zinc-blende AlAs (F-43m), interstitial Ti; DFT (r2SCAN); distance between Ti and its nearest neighbor Al in the +2 charge state: 2.63 Å; distance between Ti and its nearest neighbor Al in the +1 charge state: 2.60 Å